Computed values

At the AM05 level, a Pb atom occupying a Sb lattice site in Zr₆RhSb₂ (space group #157) (1 in every 6 substituted) shows a density of electronic states g(E) within roughly 0.4 eV on either side of the Fermi level of 0.893 states/eV per atom.

At the r2SCAN+rVV10 level, the (110) facet of YMoN₃ (space group #11) (8.9 Å thin film) shows an ionization potential (IP) of 5.59 eV.

At the DFT-r2SCAN level, a N atom occupying an O lattice site (4-fold site) in LaSbO₄ (space group #15) (1 in every 16 substituted) (remark: doubtful) shows a calculated maximum gap around the Fermi energy of 1.562 eV.

According to DFT-HSE06, a neutral W-on-Nb antisite in Nb3W (space group R-3m) (32-atom cell) has a density of electronic states g(E) within roughly 0.4 eV on either side of the Fermi level of 0.910 states/eV per atom.

According to DFT-r2SCAN, IrPdGe (space group #129) has a density of electronic states g(E) within roughly 0.2 eV on either side of the Fermi level of 0.624 states/eV per atom.

According to DFT-HSE06, a (001) film of CuSn2 (about 12 Å thick, with In for the outermost Sn) has a density of electronic states g(E) within roughly 0.2 eV on either side of the Fermi level of 0.426 states/eV per atom.

According to DFT-r2SCAN, a neutral Zr-on-La antisite in La6ZrO12 (space group R-3) (38-atom cell, from the pure elements) has a defect formation enthalpy ΔHf of -2.41 eV.

At the DFT-HSE06 level, GdNi₄As₂ (space group #136) shows a net spin moment of 1.25 μ_B/atom.